We ran HSE06 without dispersion (on r²SCAN+D4's structures) on Zr(HPO3)2 (P-3m1) (scheme: MBD-FI, parts: layers) and found that its exfoliation energy per unit area from dispersion-uncorrected HSE06 is -4.1 meV/Å².
When NbK2F6(0001) surface (P-3m1) is calculated with HSE06, as a correction to r²SCAN+rVV10, the ionization energy (HSE06) is 4.29 eV and the E_vac − EC (HSE06) is 1.86 eV.
When Tl3SbO4 (P63) is calculated with r²SCAN+rVV10, the computed minimum direct energy gap is 2.60 eV.
We ran r2SCAN on Ti3GaO (Cmcm) and found that its G is 82 GPa and its Young's modulus (Y) is 211 GPa.
We ran r²SCAN+rVV10 on BaAs2 (P2_1/m) and found that its ΔEf is -0.96 eV atom⁻¹.
We ran HSE06 on YMoO3 (Pnma) and found that its computed minimum direct energy gap is 2.67 eV.
We ran r2SCAN on Zn4Mg7BaO12(02-21) surface (P3m1) (remark: perhaps lowered by a distortion) and found that its specific surface energy is 0.54 J m⁻².
We ran r2SCAN on Ga3Zn4Co8Ge (C2/m) and found that its formation energy E_f of the most favorable swap defect between two different elements is -0.13 eV.
When the (001) surface of Sr3Cu2Ga3 (C2/m) is calculated with r2SCAN (remark: on the Sr side of (001), O next to Sr, H to Ga and Sr), the ΔE‡_diss(H2O*, r²SCAN) is 0.18 eV, the TS energy for H2O bond scission calculated with the r2SCAN meta-GGA is -0.671 eV and the energy of dissociatively adsorbed H2O with adjacent fragments, using the r²SCAN functional is -2.89 eV.
We ran r2SCAN on Ta4BaO6 (P4/mmm) and found that its G is 136 GPa and its Young's modulus (Y) is 338 GPa.
When Re2TaTi6(20-1) surface (C2/m) is calculated with r2SCAN, the specific surface energy is 2.32 J m⁻².
When Sn3Ca2O8 (C2/m) is calculated with r²SCAN+rVV10, the computed band gap is 3.27 eV.
When scheelite-type dysprosium niobate(114) surface is calculated with r2SCAN, the specific surface energy is 1.18 J m⁻².
We ran r²SCAN+rVV10 on In4HgTe3(111) surface (P2/c) and found that its specific surface energy is 0.41 J m⁻².
When Mo2Ba3O8 (C2) is calculated with r²SCAN+U, the computed band gap is 1.55 eV.
When SnGa2CdO6 (R3) is calculated with r2SCAN, the density is 6.99 g/cc, the energy relative to competing phases is 55 meV per atom and the crystal binding energy relative to isolated atoms is 4.48 eV atom⁻¹.
When InHgAsSe (R3m) is calculated with r²SCAN+rVV10, the G is 21 GPa and the Young's modulus (Y) is 55 GPa.
When InBa4I3(10-1) surface (P2/c) is calculated with r²SCAN+rVV10, the work function is 2.24 eV.
When Sn3CdBa (I4mm) is calculated with r2SCAN, the density is 6.49 g/cc, the energy relative to competing phases is 45 meV per atom, the crystal binding energy relative to isolated atoms is 2.98 eV atom⁻¹ and the DOS at EF is 0.37 per eV per atom.
We ran HSE06 (on a learned potential's structures, which DFT didn't relax again where its forces were small, with any size correction from that potential's own relaxations, and in HSE06's lattice) on CrNa2F4 (P2_1/c) and found that its activation energy for fluorine migration by the vacancy mechanism along the most favourable path, calculated with HSE06 is 0.503 eV.
When RuLiSb (P4/nmm) is calculated with r2SCAN, the bulk elastic modulus is 54 GPa.
We ran r2SCAN on SnBeAg2Te4 (I-42m) and found that its G is 17 GPa and its Young's modulus (Y) is 44 GPa.
When Al7TaSi16O48 (P1) (non-spin-polarized) is calculated with r²SCAN+rVV10, the ΔEf is -2.94 eV atom⁻¹.
We ran r²SCAN+rVV10 on Mo3SrTe3(21-30) surface (P6_3/m) and found that its work function is 3.48 eV.